compound, symmetry, case, functional, lattice constant c [Å], density [g/cm³], mean distance to the nearest neighbour [Å], shortest distance from Mn to its first shell of neighbours [Å], longest distance from Mn to its first shell of neighbours [Å], mean transverse strain [%]
PtPd3Mn4, I4/mmm, -3.6% uniaxial strain along [100], r²SCAN, 14.50, 10.38, 2.675, 2.674, 2.846, 1.267